cubic MgCaScIn (F-43m); r2SCAN; heat of formation -0.3 eV/atom